Formula & Space group & Case & Theory & Result \\
\hline
RhIn₁₋ₓMnₓ (x = 0.25) & Pm-3m & randomly substituted solid solution & r²SCAN & mean nearest neighbour distances (Rh–In) 2.75 Å; mean nearest neighbour distances (Rh–Mn) 2.73 Å \\
ZnₓMn₁₋ₓSe (x = 0.75) & F-43m & randomly substituted solid solution & r²SCAN & mean nearest neighbour distances (Zn–Se) 2.46 Å; mean nearest neighbour distances (Mn–Se) 2.52 Å \\
Co₂Mn₀.₇₅Ta₀.₂₅Al & Fm-3m & randomly substituted solid solution & r²SCAN & mean nearest neighbour distances (Co–Mn) 2.48 Å; mean nearest neighbour distances (Co–Ta) 2.49 Å \\
SrₓBa₁₋ₓNbO₃ (x = 0.25) & Pm-3m & randomly substituted solid solution & r²SCAN & mean nearest neighbour distances (Sr–O) 2.86 Å; mean nearest neighbour distances (Ba–O) 2.90 Å \\
(TaₓV₁₋ₓ)₂GaC (x = 0.75) & P6₃/mmc & randomly substituted solid solution & r²SCAN & mean nearest neighbour distances (Ta–C) 2.16 Å; mean nearest neighbour distances (V–C) 2.06 Å \\
CuAlₓIn₁₋ₓSe₂ (x = 0.375) & I-42d & randomly substituted solid solution & r²SCAN & mean nearest neighbour distances (Al–Se) 2.42 Å; mean nearest neighbour distances (In–Se) 2.61 Å \\
Ca2.5Sr1.5IrO6 & R-3c & random alloy & r²SCAN & mean nearest neighbour distances (Ca–O) 2.50 Å; mean nearest neighbour distances (Sr–O) 2.59 Å \\
AgGaₓAl₁₋ₓO₂ (x = 0.633) & R-3m & randomly substituted solid solution & r²SCAN & mean nearest neighbour distances (Ga–O) 1.99 Å; mean nearest neighbour distances (Al–O) 1.93 Å \\
AgInₓAl₁₋ₓO₂ (x = 0.1) & R-3m & randomly substituted solid solution & r²SCAN & mean nearest neighbour distances (In–O) 2.13 Å; mean nearest neighbour distances (Al–O) 1.92 Å \\
YBiIr2O7 & Fd-3m & random alloy & r²SCAN & mean nearest neighbour distances (Y–O) 2.38 Å; mean nearest neighbour distances (Bi–O) 2.44 Å \\
Sr₄Hf₀.₂₈₆Ti₂.₇₁₄O₁₀ & I4/mmm & randomly substituted solid solution & r²SCAN & mean nearest neighbour distances (Hf–O) 2.04 Å; mean nearest neighbour distances (Ti–O) 1.96 Å \\
YₓIn₁₋ₓTaO₄ (x = 0.75) & P2/c & randomly substituted solid solution & r²SCAN & mean nearest neighbour distances (Y–O) 2.29 Å; mean nearest neighbour distances (In–O) 2.20 Å \\